When the Pd3Si-terminated Fe2P-type Pd2Si(0001) / 7.4 O atoms per nm² / Pd3Si2-terminated Fe2P-type Pd2Si(0001) junction (from bottom to top, no twist between close-packed directions, aligned leads) is calculated with DFT (r2SCAN) (remark: an idealized interface; a lower structure may exist), the mean Bader partial charge of O in the interlayer is -1.67 e, the minimum O-Si distance is 1.60 angstrom and the minimum O-Pd distance is 2.47 angstrom. We ran r2SCAN with HSE06 band edges on a substitutional Pd impurity at the Cd site (PdCd) in zinc blende cadmium sulfide (chemical potentials referenced to the elemental phases) (remark: not checked against measurements) and found that its formation energy with the Fermi level at midgap is 2.50 eV and its ground-state defect charge for EF − EV = Eg/2 is 0.00 e. We ran r2SCAN+rVV10//rev-vdW-DF2 on the reaction Hf(N(CH3)2)2(NH2)(Cp)* → Hf(N(CH3)2)2Cp(NH)* + H* on Hf/N-terminated HfN(100) (remark: this method puts whole depositions too far uphill) and found that its reaction energy E_rxn, non-interacting separate adsorbates is -0.80 eV. When Co on Ti's site in anatase TiO2 in I41/amd (net spin 3 μB at charge +2 and 2 μB at charge +1, in a metastable form at charge +1) is calculated with HISS (remark: the same atoms are lower as another defect; the spin is unsure; such values missed their lab check), the photoluminescence linewidth at 0 K for recombination of a conduction-band electron with the defect in charge state +2 is 0.58 eV.